First-principles data

According to r2SCAN, Ba5Al5Pb (space group P-6m2) has a 11 component of the elastic stiffness tensor in Voigt notation of 59.1 GPa, a 12 component of the elastic stiffness tensor in Voigt notation of 14.4 GPa, a 13 component of the elastic stiffness tensor in Voigt notation of 18.8 GPa, a 33 component of the elastic stiffness tensor in Voigt notation of 61.2 GPa and a 44 component of the elastic stiffness tensor in Voigt notation of 18.5 GPa.
According to r2SCAN+rVV10, Cr2TaTe6 (space group C2/m) has a 11 component of the elastic stiffness tensor in Voigt notation of 34.9 GPa, a 12 component of the elastic stiffness tensor in Voigt notation of 18.7 GPa, a 13 component of the elastic stiffness tensor in Voigt notation of 19.3 GPa, a 22 component of the elastic stiffness tensor in Voigt notation of 77.4 GPa, a 23 component of the elastic stiffness tensor in Voigt notation of 17.4 GPa and a 33 component of the elastic stiffness tensor in Voigt notation of 71.5 GPa.